At the HISS level, N at the Si site with added H near the SiO2/Si(001) interface, interface structure 2 (3.1 angstroms inside the silicon from interface 1) (remark: one site in one model; not checked against measurements) shows an E_b(H) at constant q = 0 (vs. free H atom, E_b > 0 means bound) of 3.19 eV, a binding energy relative to an isolated H atom with the Fermi level at the Si valence band maximum (positive = bound) of 2.90 eV, an E_b vs. free H atom (E_F at Si midgap, positive if bound) of 3.19 eV and a H binding energy with respect to the isolated atom, Fermi energy at the conduction-band edge of Si (positive if binding is favourable) of 3.01 eV.
According to transition-state theory on r²SCAN+rVV10 with PBEsol's prefactor, an isolated V adatom on Ti(0001) (remark: this method missed its lab check on barriers; only a scale, as the barrier is under 3 kT) has a per-path rate constant for hopping in the lowest-barrier direction at 25 °C of 6.3e+11 s⁻¹, a per-path rate constant for hopping in the lowest-barrier direction at 100 °C of 8e+11 s⁻¹, a per-path rate constant for hopping in the lowest-barrier direction at 250 °C of 1.1e+12 s⁻¹ and a per-path rate constant for hopping in the lowest-barrier direction at 400 °C of 1.2e+12 s⁻¹.
According to PBEsol ΔSCF on HSE06 geometries, an O atom (bonded to 1 S at 1.64 Å and 2 Hf at 2.10 to 2.29 Å; bonded to the added S; 1.7 Å into the amorphous HfO2 from the interface) at an O vacancy with added S (charge +2; 2.6 Å into the amorphous HfO2 from the interface) in a stack of bilayer of a-HfO2 on top of a-In2O3 (remark: atoms' shifts narrowly missed their lab check; one small model of the interface; includes a wider rearrangement of the stack) has an E_B(O 1s, with defect) − E_B(O 1s, same atom without defect) of 2.27 eV, an O 1s initial-state shift referenced to the same atom without the defect of 2.10 eV and a final-state term of ΔE_B(O 1s) relative to the same atom in the defect-free model of 0.17 eV.
At the r2SCAN meta-GGA level, W at the (221)[1-10] Σ9 STGB of fcc Ir (replacing Ir, 4.51 solute atoms per nm²) shows a minimum W-Ir distance of 2.65 Å, a minimum W-W distance of 2.72 Å, a W solute Bader net charge of 1.20 e and a Δδ_n (normal expansion, relative to clean GB) of 0.02 Å.
At the DFT (PBEsol) level, diffusion of the interstitial B along the Σ5 (310)[001] symmetric tilt grain boundary in L12 Al3Sc (remark: not checked against measurements) shows an energy barrier to migration along [001] of 0.82 eV, an energy barrier to migration along [1-30] of 1.60 eV, a lowest activation energy for migration along the boundary minus that in the bulk of -0.82 eV and a migration barrier in the easiest direction minus the bulk's, plus the segregation energy of -1.83 eV.
According to RPBE//rev-vdW-DF2, the step in which adsorbed Rh(CH2CHCH2)3 and adsorbed H react to give adsorbed Rh(CH2CHCH2)2 and adsorbed CH3CHCH2 on Rh(100) (remark: this method puts whole depositions too far uphill; a bond is so stretched that an adsorbate may be little more than its pieces) has a reaction energy at infinite separation of the adsorbed species of -0.59 eV.
At the TASK level, a vacant N site near the interface of Si3N4 on both polar faces of GaN (5.1 Å into amorphous Si3N4 from interface 1 (Ga face, (0001), of GaN)) (remark: one site in one model; one charge is only metastable; the glass itself may hold the carrier; includes a wider rearrangement of the stack; the carrier is trapped on other atoms nearby; the same calculation in HSE06 missed its lab check) shows a trap energy E_T − E_V for the +2/+1 transition, with respect to the GaN valence band of 0.07 eV.
According to optB86b-vdW on r²SCAN geometries, Re dissolved in Ni2Si (Pnma, No. 62) (chemical-potential range limited by precipitation of the pure elements or by vacancies forming spontaneously, without other compounds as competing phases) (remark: not checked against measurements; this route is in doubt) has an equilibrium interstitial diffusion activation energy Q in the Ni-rich limit, measured from its lowest-energy site of 4.73 eV and an equilibrium interstitial diffusion activation energy Q in the Si-rich limit, measured from its lowest-energy site of 5.53 eV.
At the harmonic transition-state theory on r²SCAN+rVV10//rev-vdW-DF2 level, the fragmentation of surface-bound Co(CO)3(NO) into surface-bound Co(CO)2(NO) and CO on CoAl(110) with Al/Co termination and a pre-existing Co adlayer of 17.6 atoms nm⁻² (cell cross-section 0.91 nm^2) (remark: the same calculation in rev-vdW-DF2 missed its lab check on clean surfaces' barriers; the energy of spin polarization is rev-vdW-DF2's; only an estimate, as no saddle converged; the slab's lower magnetic state isn't used; may be too fast, as any rise to the separated fragments isn't counted; further bonds break past the saddle) shows a log10 of the reactive sticking probability at 300 °C of 0.0.
At the DFT (PBEsol) level, Nb_2 cluster on the clean TaC(100) surface (lowest-lying isomer found, unreacted with the support) (remark: the same calculation in r2SCAN+rVV10 missed its lab check; the program warned about an electronic state) shows an energy released per atom on forming the adsorbed cluster from free gas-phase atoms (positive if exothermic) of 6.21 eV.
According to DFT (PBEsol), F randomly substituted for Ru in RuSi (Pm-3m, No. 221) (c = 6.1/100 per lattice site, or 12% relative to Ru sites only) (remark: many defects may have changed form on relaxing) has a crystallographic density D_x of 7.94 g/cc and a ΔV/V_0 vs. the defect-free crystal with equal site count (uncertainty ≥ 0.5 percentage points) of 0.7 %.
At the optB88-vdW//rev-vdW-DF2 level, the reaction Ti(N(CH3)2)CpN* → Ti(N(CH3)2)(Cp)* + N* on N/Ti-terminated TiN(100) (remark: the same calculation in rev-vdW-DF2 missed its lab check) shows a forward barrier E_a,fwd, referenced to the adsorbed reactant of 2.83 eV.